DFT results

| compound | system | theory | remark | initial-state Ga 1s binding-energy shift (relative to its element's mean in the defect-free film) [eV] | initial-state Ga 1s binding-energy shift (relative to the same atom without the defect) [eV] |
|---|---|---|---|---|---|
| a-InGaZnO (In:Ga:Zn = 1:4:1) | Ga atom (bonded to 4 O; 2.55 Å from the defect) at interstitial H (charge -1; as a hydroxyl; nearest metals Ga at 2.5 Å, Ga at 2.5 Å, Ga at 2.7 Å, Ga at 2.9 Å and Zn at 2.9 Å) | r²SCAN | not checked against measurements; a learned potential made the glass; metals trap two of the electrons, and in HSE06 such forms are almost never as stable as charge +1; includes a lasting rearrangement of the glass; without the cell's charged background, about 0.2 eV higher per unit of positive charge; with the core hole its sign may differ | 0.10 | -0.22 |
| non-crystalline In-Ga oxide of metal composition In:Ga = 1:5 | Ga atom (bonded to 4 O; 2.98 Å from the defect) at interstitial H (charge -1; as a hydroxyl; nearest metals Ga at 2.4 Å, Ga at 2.5 Å, In at 2.6 Å, Ga at 3.0 Å and Ga at 3.1 Å) | r²SCAN | not checked against measurements; a learned potential made the glass; metals trap two of the electrons, and in HSE06 such forms are almost never as stable as charge +1; without the cell's charged background, about 0.2 eV higher per unit of positive charge; with the core hole its sign may differ | 0.20 | -0.04 |
| non-crystalline Ga-Zn oxide of metal composition Ga:Zn = 5:1 | Ga atom (bonded to 4 O; 1.64 Å from the defect) at an O vacancy (charge 0; the missing O was bonded to 3 Ga; nearest metals Ga at 1.6 Å, Ga at 1.6 Å, Ga at 2.9 Å, Zn at 3.7 Å and Ga at 3.7 Å) | r²SCAN | not checked against measurements; a learned potential made the glass; with the core hole its sign may differ | -0.41 | -0.23 |